| Compound | System | Theory | Remark | E_ea relative to the bulk conduction-band edge (mean of both sides) [eV] |
|---|---|---|---|---|
| polar o-phase (Pca21) HfO2 (010) film with 6 layers of metal ions and vacuum on both sides | polar axis c, bare | r²SCAN+rVV10 | not checked against measurements; the k-mesh can miss a band edge | 2.84 |
| isolated slab with 6 metal-atom layers built from bulk P21/c Hf0.5Zr0.5O2 in the (010) orientation | Hf and Zr in alternate planes, with 2 HF taken up on each face per 27 Å² cell | one-shot HSE06 on r²SCAN+rVV10 orbitals and geometries | not checked against measurements; sensitive to the arrangement of H; the k-mesh can miss a band edge | 2.87 |
| isolated slab with 8 metal-atom layers built from bulk P21/c ZrO2 in the (110) orientation | at -3% biaxial strain, bare | one-shot HSE06 on r²SCAN+rVV10 orbitals and geometries | not checked against measurements; the k-mesh can miss a band edge | 1.29 |